Simulation summary

We ran transition-state theory on r²SCAN+rVV10 on the reaction HfCp2Me2 → Hf(C5H5)2Me* + Me* (HfCp2Me2 = bis(cyclopentadienyl)dimethylhafnium) at a full inhibitor layer of butanethiol (bound by BuSH → C4H9S* + ½ H2; 6.1 per nm²), less one molecule per cell, on clean W(110) (1.48 nm² supercell, gas pressure 10 Pa) (remark: not checked against measurements; from a constrained structure, not a true saddle; the final products' energy is unknown; the reference layer relaxed to a lower form; with estimated vibrations) and found that its log10 of the site-normalised net rate (s⁻¹) at 150 °C, parallel reactions not considered is -49.2, its log10 of the site-normalised net rate (s⁻¹) at 250 °C, parallel reactions not considered is -40.6 and its log10 of the site-normalised net rate (s⁻¹) at 350 °C, parallel reactions not considered is -34.7.
When the reaction Mo(CO)6 → Mo(CO)5* + CO on OH-terminated monoclinic HfO2(-111) (2.3 terminal and 2.3 bridging OH nm⁻²) (1.31 nm² supercell, gas pressure 10 Pa) is calculated with transition-state theory on rev-vdW-DF2//r²SCAN+rVV10 (remark: this method missed its lab check on sticking probabilities; with estimated vibrations), the log10 of the site-normalised net rate (s⁻¹) at 150 °C, parallel reactions not considered is -9.0, the log10 of the site-normalised net rate (s⁻¹) at 250 °C, parallel reactions not considered is -7.3, the log10 of the site-normalised net rate (s⁻¹) at 350 °C, parallel reactions not considered is -6.2 and the log10 of the site-normalised net rate (s⁻¹) at 450 °C, parallel reactions not considered is -5.4.
When the reaction Co(CO)3(NO) → O* + C3CoNO3* at a full inhibitor layer of butanethiol (bound by BuSH → C4H9S* + ½ H2; 5.6 per nm²) on clean TiN (100) facet (1.78 nm² supercell, gas pressure 10 Pa) is calculated with transition-state theory on optB88-vdW//r²SCAN+rVV10 (remark: not checked against measurements; a higher saddle may lie on the way; an unconfirmed saddle; its electronic state is in doubt; the inhibitors move aside, over an unknown barrier; the reference layer relaxed to a lower form; with estimated vibrations), the log10 of the site-normalised net rate (s⁻¹) at 150 °C, parallel reactions not considered is -29.2, the log10 of the site-normalised net rate (s⁻¹) at 250 °C, parallel reactions not considered is -24.0 and the log10 of the site-normalised net rate (s⁻¹) at 350 °C, parallel reactions not considered is -21.5.
When the reaction CoCp(CO)2 → Co(CO)2* + C5H5* (CoCp(CO)2 = dicarbonyl(cyclopentadienyl)cobalt) at a full inhibitor layer of butanethiol (bound by BuSH → C4H9S* + ½ H2; 6.1 per nm²) on clean Cu(111) (1.48 nm² supercell, gas pressure 10 Pa) is calculated with transition-state theory on r²SCAN+rVV10 (remark: not checked against measurements; a structure isn't fully relaxed; from a constrained structure, not a true saddle; the final products' energy is unknown; the inhibitors move aside, over an unknown barrier; with estimated vibrations), the log10 of the site-normalised net rate (s⁻¹) at 150 °C, parallel reactions not considered is -70.7, the log10 of the site-normalised net rate (s⁻¹) at 250 °C, parallel reactions not considered is -57.4 and the log10 of the site-normalised net rate (s⁻¹) at 350 °C, parallel reactions not considered is -48.2.
When the reaction O-H* + Hf(MeCp)2Me(OMe) → O-Hf(MeCp)2(OMe)* + CH4 (Hf(MeCp)2Me(OMe) = methoxo(methyl)bis(methylcyclopentadienyl)hafnium) on amorphous SiO2 after drying, with exposed, strained Si and a free OH coverage of 1.4 per nm² (1.45 nm² supercell, gas pressure 10 Pa) is calculated with transition-state theory on r²SCAN+rVV10 (remark: this method missed its lab check on sticking probabilities; one patch of a glass that a learned potential made; the slab has a lower form; with estimated vibrations), the log10 of the site-normalised net rate (s⁻¹) at 150 °C, parallel reactions not considered is -8.0, the log10 of the site-normalised net rate (s⁻¹) at 250 °C, parallel reactions not considered is -4.0, the log10 of the site-normalised net rate (s⁻¹) at 350 °C, parallel reactions not considered is -3.0 and the log10 of the site-normalised net rate (s⁻¹) at 450 °C, parallel reactions not considered is -3.3.
We ran transition-state theory on ωB97M-V//r²SCAN+rVV10 on the reaction N-H* + Ru(PhEt)(Et-chd) → N-Ru(PhEt)(Et-chd·H)* (Ru(PhEt)(Et-chd) = (1-ethyl-1,4-cyclohexadiene)(ethylbenzene)ruthenium) on amorphous Si3N4 with 4.3 F and 4.3 NH per nm² (1.16 nm² cell, gas at 10 Pa) (remark: r2SCAN+rVV10 missed its lab check on sticking probabilities; a lower path may exist; crowded by its periodic images; its edge-sharing tetrahedra may be unusually reactive; one patch of a glass that a learned potential made; the path runs on past a lower product; the product can fall back, so it assumes a further step that takes 1 s; the saddle may be that of another motion; the slab has a lower form; with estimated vibrations) and found that its log10 of the site-normalised net rate (s⁻¹) at 150 °C, parallel reactions not considered is -21.1, its log10 of the site-normalised net rate (s⁻¹) at 250 °C, parallel reactions not considered is -20.1, its log10 of the site-normalised net rate (s⁻¹) at 350 °C, parallel reactions not considered is -19.4 and its log10 of the site-normalised net rate (s⁻¹) at 450 °C, parallel reactions not considered is -18.8.
We ran transition-state theory on HSE06-D3(BJ)//r²SCAN+rVV10 on the reaction Si3H8 → SiH(SiH3)2* + H* on Si0.5Ge0.5(100)-(2×1) with the dangling bond of each dimer atom saturated by one Cl (1.22 nm² supercell, gas pressure 10 Pa) (remark: r2SCAN+rVV10 missed its lab check on sticking probabilities; one random arrangement of the alloy; the product can fall back, so it assumes a further step that takes 1 s; with estimated vibrations) and found that its log10 of the site-normalised net rate (s⁻¹) at 150 °C, parallel reactions not considered is -15.9, its log10 of the site-normalised net rate (s⁻¹) at 250 °C, parallel reactions not considered is -14.1, its log10 of the site-normalised net rate (s⁻¹) at 350 °C, parallel reactions not considered is -14.0 and its log10 of the site-normalised net rate (s⁻¹) at 450 °C, parallel reactions not considered is -14.1.
We ran transition-state theory on rev-vdW-DF2//r²SCAN+rVV10 on the reaction Ru(tmm)(CO)3 → Ru(tmm)(CO)2* + CO* (Ru(tmm)(CO)3 = tricarbonyl(trimethylenemethane)ruthenium) at a full inhibitor layer of (dimethylamino)dimethyl(octyl)silane (bound by SiMe2(nOct)(NMe2) → SiC12H28N* + ½ H2; 1.9 per nm²) on clean Ru(0001) (1.57 nm² supercell, gas pressure 10 Pa) (remark: not checked against measurements; from a constrained structure, not a true saddle; the rate leaves out the wait in a deeper state, so may be far too fast; the top may be a constrained point on the way into the layer; with estimated vibrations) and found that its log10 of the site-normalised net rate (s⁻¹) at 150 °C, parallel reactions not considered is 0.0, its log10 of the site-normalised net rate (s⁻¹) at 250 °C, parallel reactions not considered is -0.3 and its log10 of the site-normalised net rate (s⁻¹) at 350 °C, parallel reactions not considered is -0.5.